Calculated properties

crystal; space group; method; remark; result; lab value
tetragonal Pt2HfO6; P42/mnm, tetragonal; HSE06 hybrid DFT; -; calculated smallest direct band-gap energy E_g,dir 2.36 eV; -
monoclinic CsSbTe4; C2/c, monoclinic; HSE06 hybrid DFT; -; "calculated smallest direct band-gap energy E_g,dir 1.04 eV; calculated band gap with SOC 0.95 eV"; -
trigonal Ba3Sc2IrO9; P-3m1, trigonal; HSE06 hybrid DFT; -; calculated smallest direct band-gap energy E_g,dir 1.30 eV; -
Al4SiTe4; I-4; HSEsol; -; "calculated smallest direct band-gap energy E_g,dir 2.44 eV; calculated band gap with SOC 1.87 eV; density ρ 4.17 g/cm³; E_compound − E_competing phases -13 meV/atom"; -
tetragonal MgCd2Sb2; I41/acd, tetragonal; HSE06 hybrid DFT; -; calculated smallest direct band-gap energy E_g,dir 0.78 eV; -
monoclinic OsPtP4; P21, monoclinic; HSE06 hybrid DFT; -; calculated smallest direct band-gap energy E_g,dir 1.70 eV; -
orthorhombic CoSbS; Pca21, orthorhombic; r2SCAN meta-GGA; -; calculated smallest direct band-gap energy E_g,dir 0.86 eV; CoSbS (pararammelsbergite type, Pbca): band gap = 0.5 eV (thermal gap, from data above 600 K, resistivity vs temperature)
monoclinic K2Hf3O6(O2); P21/m, monoclinic; r2SCAN0; -; "calculated smallest direct band-gap energy E_g,dir 5.00 eV; density ρ 5.59 g/cm³; E_compound − E_competing phases 63 meV/atom"; -
orthorhombic YMoB4; Pbam, orthorhombic; HSE06 hybrid DFT; -; "calculated smallest direct band-gap energy E_g,dir 0.63 eV; calculated band gap with SOC 0.51 eV; density ρ 6.04 g/cm³; E_compound − E_competing phases -52 meV/atom"; band gap = 0.28 eV (resistivity vs temperature)
monoclinic CuNOF4; Cc, monoclinic; HSEsol; -; "calculated smallest direct band-gap energy E_g,dir 4.07 eV; density ρ 3.13 g/cm³; E_compound − E_competing phases 69 meV/atom"; -
rhombohedral CaHg3Ti4O12; R3, rhombohedral; r2SCANh; -; "calculated smallest direct band-gap energy E_g,dir 3.22 eV; calculated band gap with SOC 3.11 eV; density ρ 7.54 g/cm³; E_compound − E_competing phases 49 meV/atom"; -
orthorhombic MgTeSe; Pmn21, orthorhombic; HSE06 hybrid DFT; -; calculated smallest direct band-gap energy E_g,dir 1.23 eV; -
La2NiSe2S2; I4/mmm; r2SCAN meta-GGA; -; calculated smallest direct band-gap energy E_g,dir 0.44 eV; -
monazite-type CaSO4; -; HSE06 hybrid DFT; -; calculated smallest direct band-gap energy E_g,dir 8.32 eV; -
trigonal CsKSn2Sb2; P3m1, trigonal; HSE06 hybrid DFT; -; calculated smallest direct band-gap energy E_g,dir 0.67 eV; -
trigonal ScInSb2B3N3Te6; P3, trigonal; HSE06 hybrid DFT; -; calculated smallest direct band-gap energy E_g,dir 0.68 eV; -
tetragonal AgGa3Sb2Te2; P-4m2, tetragonal; HSE06 hybrid DFT; -; calculated smallest direct band-gap energy E_g,dir 0.54 eV; -
orthorhombic CaB2O4; Pbcn, orthorhombic; HSE06 hybrid DFT; -; "calculated smallest direct band-gap energy E_g,dir 7.20 eV; density ρ 2.67 g/cm³; E_compound − E_competing phases 24 meV/atom"; density = 2.7 g/cm³ (orthorhombic)
monoclinic Pr2TaNbO8; C2, monoclinic; HSE06 hybrid DFT; 4f levels left out; calculated smallest direct band-gap energy E_g,dir 5.57 eV; -
orthorhombic Mg2TeS; Pna21, orthorhombic; HSE06 hybrid DFT; -; "calculated smallest direct band-gap energy E_g,dir 3.68 eV; calculated band gap with SOC 3.49 eV"; -
orthorhombic Cs2GeICl3; Pnma, orthorhombic; r2SCAN+rVV10; -; calculated smallest direct band-gap energy E_g,dir 2.59 eV; -
rhombohedral Al6WO12; R-3, rhombohedral; HSE06 hybrid DFT; -; "calculated smallest direct band-gap energy E_g,dir 4.51 eV; calculated band gap with SOC 4.15 eV; density ρ 5.31 g/cm³; E_compound − E_competing phases 40 meV/atom"; -
tetragonal Rb2PtC2; P4122, tetragonal; HSE06 hybrid DFT; -; calculated smallest direct band-gap energy E_g,dir 1.74 eV; -
tetragonal Be3SiP2S2; P-4m2, tetragonal; r2SCANh; -; "calculated smallest direct band-gap energy E_g,dir 2.37 eV; density ρ 2.42 g/cm³; E_compound − E_competing phases 22 meV/atom"; -